First-principles data

## cubic double perovskite Ba2YNbO6, -4.5% axial strain in the [111] direction
PBEsol results
lattice parameter along the a axis: 8.365 Å
ρ: 6.284 g/cm3
mean nearest-neighbor separation: 2.175 Å
minimum first-shell distance around O: 1.980 Å
maximum first-shell O–neighbour separation r_max: 2.203 Å
⟨ε⊥⟩: 1.403 %
observed: unstrained Ba2YNbO6 (Fm-3m): a = 8.436 Å, density = 6.11 g/cm³